Simulation summary

ZnO, Ag incorporated on the Zn sublattice, charge 0, spin 1/2, about C3v symmetry, nucleus: Zn with 4 O at 1.95 to 1.98 Å, 3.23 Å from the atom with the most spin, mean of 3 alike by PBEsol on HSE06 geometries → ⁶⁷Zn electric quadrupole coupling e²qQ/h 2.64 MHz, spin density integrated over the atom's Voronoi cell 0.008 electrons